Computed values

| Compound | Case | Theory | Remark | Initial-state Ga 1s binding-energy shift (relative to its element's mean in the defect-free film) [eV] | Initial-state Ga 1s binding-energy shift (relative to the same atom without the defect) [eV] |
|---|---|---|---|---|---|
| InGaZnO<sub>4</sub> in the amorphous state | Ga atom (bonded to 4 O; 3.31 Å from the defect) at interstitial H (charge +1; as a hydroxyl; nearest metals In at 2.6 Å, In at 2.6 Å, In at 2.8 Å, Ga at 3.3 Å and In at 3.3 Å) | r²SCAN | not checked against measurements; a learned potential made the glass; without the cell's charged background, about 0.2 eV higher per unit of positive charge; with the core hole its sign may differ | 0.18 | 0.11 |